Simulation summary

α-quartz SiO2(10-10) with 7.6 vicinal silanols per nm², surface O atom (bonded to Si, and to W of the adsorbate; 0.1 Å above the adsorbate-free surface's top heavy atom) beside the adsorbed product of the step O-H* + WF6 → O-WF5* + HF, adsorbate coverage of 0.76 per nm² by PBEsol ΔSCF on r2SCAN+rVV10 geometries (remark: its lab check passed, but had no case like this; the product may have lower forms) -> O 1s core-level binding energy (CLBE, from the surface's pre-adsorption vacuum level, aligned to one measured peak) 538.53 eV, ΔEB(O 1s) relative to the substrate line 0.45 eV
adsorbate-free Cu(111), C atom (bonded to N and 3 C; one of 2 alike) of intact adsorbed SiH2(NHtBu)2, adsorbate coverage of 0.67 per nm² by RPBE ΔSCF on r2SCAN+rVV10 geometries (remark: its lab check passed, but had no case like this; a charge-transfer final state, so the main line may lie higher) -> C 1s core-level binding energy relative to EF (calibrated against one experimental peak) 286.37 eV
fluorinated anatase TiO2(101), with 5.2 terminal F and 5.2 bridging F per nm², surface Ti atom (bonded to 2 F and 4 O, and to O of the adsorbate; 1.4 Å below the adsorbate-free surface's top heavy atom) beside intact adsorbed iPrOH, coverage 0.86 per nm² by PBEsol ΔSCF on r2SCAN+rVV10 geometries (remark: its lab check passed, but had no case like this; its calibration, in a metal, may not carry over; less sure, as electrons probably drifted into a level that the hole pulls down; functionals disagree widely; less sure for a transition metal in a compound) -> Ti 2p3/2 core-level binding energy (CLBE, from the surface's pre-adsorption vacuum level, aligned to one measured peak) 465.26 eV
MnCl2(10-14), reaction Mn(THF)* + 2 Cl* → Mn vacancy + MnCl2(THF)(g) at a top Mn atom (originally bonded to 5 Cl), 1.58 nm² cell by rev-vdW-DF2//r2SCAN+rVV10 (remark: not checked against measurements) -> etch product desorption energy 2.32 eV
O at an interstitial site in amorphous Ga-Zn oxide (Ga:Zn = 1:2 at. ratio), charge -2, as an oxide ion, with O bonded to Zn at 1.88 Å, Ga at 1.90 Å, Ga at 1.94 Å by DFT (r2SCAN) (remark: a learned potential made the glass) -> highest local vibrational mode frequency of the defect (harmonic, frozen host) 661 cm⁻¹, net Bader charge of that oxygen atom -1.32 e
amorphous InGaZnO_x (In/Ga/Zn molar ratio 1/3/2), O atom (bonded to 1 In and 2 Ga; 3.16 Å from the defect) at interstitial H (charge -1; as H on metal; nearest metals In at 1.9 Å, Ga at 1.9 Å, Zn at 2.0 Å, Ga at 3.1 Å and Ga at 3.3 Å) by LAK on r2SCAN geometries (remark: such values missed their lab check; a learned potential made the glass; usually not the lowest form at this charge) -> C_Q(¹⁷O) 5.42 MHz
amorphous InGaZnO_x (In/Ga/Zn molar ratio 2/1/3), Zn atom (bonded to 5 O; 3.17 Å from the defect) at interstitial H (charge -1; as H on metal; nearest metals In at 1.8 Å, Ga at 1.9 Å, Zn at 2.5 Å, Zn at 3.2 Å and In at 3.3 Å) by DFT (r2SCAN) (remark: such values missed their lab check; a learned potential made the glass; usually not the lowest form at this charge; includes a lasting rearrangement of the glass) -> ⁶⁷Zn quadrupole coupling C_Q (eQV_zz/h) -25.0 MHz, electric field gradient asymmetry parameter 0.66
cubic Sc2O3 (Ia-3), Nb on Sc's site, on the 8a site with 6 O neighbours at a mean 2.12 Å by r2SCAN with HSE06 band edges -> maximum stable charge state 2 e, lowest stable charge state -2 e
tetragonal (P42/nmc) HfO2 with Y on 6.25% of the cation sites and compensating vacancies on 1.56% of the O sites, clamped to the polar phase's (111) plane at -3% biaxial strain, in its own lowest orientation, one quasi-random Hf30Y2O63 cell by DFT (r2SCAN) (remark: the same calculation in r2SCAN+rVV10 missed its lab check; the tetragonal cell is distorted, and is tetragonal only on average) -> energy referenced to the polar Pca21 film -28.0 meV per formula unit
oxygen vacancy in amorphous In–Nb–O (In:Nb = 5:1), average of 3 sites, O surrounded by 1 In + 1 Nb by hybrid DFT (HSE06) (remark: a learned potential made the glass; not checked against measurements; the RPA puts such levels lower in energy; single trapped electrons weren't searched, and may be lower in hybrids; some of its traps are shallow in r2SCAN, and may ionise in a larger cell; at some sites another trap is over 1 eV lower) -> trap depth Ec − Et (2+/0) -0.62 eV, EC − ε(+2/0) after any downhill hop in each charge state -0.88 eV
the aqueous equilibrium [TeO(OH)2(H2O)] + H4SiO4 ⇌ [Te(H3SiO4)(OH)3] + H2O, ligand, in any protonation state: silicate by r2SCAN-D4/SMD//B3LYP-D4 with no outer waters (remark: not checked against measurements, and ωB97M-V/SMD's mean absolute error on binding constants is 9.3 log units) -> log_10 K (25 °C) 0.9
amorphous InGaZnO_x (In/Ga/Zn molar ratio 1/4/1), Ga atom (bonded to 5 O; to 4 O without the defect; 3.02 Å from the defect) at interstitial H (charge -1; as a hydroxyl; nearest metals Ga at 2.4 Å, In at 2.4 Å, Ga at 2.5 Å, Zn at 2.6 Å and Ga at 2.7 Å) by LAK on r2SCAN geometries (remark: such values missed their lab check; a learned potential made the glass; metals trap two of the electrons, and in HSE06 such forms are almost never as stable as charge +1) -> ⁷¹Ga NMR quadrupolar coupling parameter C_Q 14.2 MHz
amorphous Zn2SiO4, reaction Zn-O + HCl → Zn-Cl + H-O of one molecule with one Zn-O bond, at one 1.87 Å bond picked as typical, with the attacked Zn bonded to 4 O, and the leaving O to 1 Si and 2 Zn at angles of 111° and 127° to the bond by rev-vdW-DF2 on r2SCAN+rVV10 geometries (remark: the same calculation in r2SCAN+rVV10 missed its lab check on reaction energies; a learned potential made the glass; other bonds change too; the search is unsure in glasses with a metal; the molecule falls apart with no barrier; the attacked bond doesn't fully break; includes a lasting rearrangement of the glass) -> E(product) − E(empty glass) − E(free molecule) 0.24 eV
TiB2 (P6/mmm), Pt on Ti's site, rich limits set by the pure elements or spontaneous vacancies, ignoring other compounds by DFT (r2SCAN) (remark: not checked against measurements; may not be converged with the cell's size) -> Pt impurity formation energy in the Ti-rich limit, referenced to bulk Pt 6.12 eV, Pt impurity formation energy in the B-rich limit, referenced to bulk Pt 2.75 eV
AlSb (F-43m), primary knock-on aluminum atom, 144-atom simulation box at 0 K, individual trajectory at recoil energy 15.7 eV, 4 bonded Sb neighbours, impulse along [1 1 0.17] at 28° to the direction towards one of them, Al atom 4.3 Å forward along the recoil axis and 0.5 Å off it by r2SCAN molecular dynamics -> potential energy increase ΔU with respect to the ideal lattice after 3.19 fs 0.53 eV, potential energy increase ΔU with respect to the ideal lattice after 5.37 fs 1.63 eV, potential energy increase ΔU with respect to the ideal lattice after 7.65 fs 3.50 eV, potential energy increase ΔU with respect to the ideal lattice after 11.5 fs 7.14 eV, potential energy increase ΔU with respect to the ideal lattice after 16.16 fs 7.19 eV, potential energy increase ΔU with respect to the ideal lattice after 24.92 fs 3.03 eV
amorphous GaZnO_x (Ga/Zn = 1/5), Zn atom (bonded to 3 O and 1 H; to 3 O without the defect; 1.80 Å from the defect) at an O vacancy holding one H (charge -1; as H on metal; the missing O was bonded to 4 Zn; nearest metals Zn at 1.6 Å, Zn at 1.8 Å, Zn at 1.8 Å, Zn at 2.5 Å and Zn at 3.4 Å) by DFT (r2SCAN) (remark: such values missed their lab check; a learned potential made the glass; metals trap two of the electrons, and in HSE06 such forms are almost never as stable as charge +1) -> ⁶⁷Zn quadrupole coupling C_Q (eQV_zz/h) 21.4 MHz, electric field gradient asymmetry parameter 0.72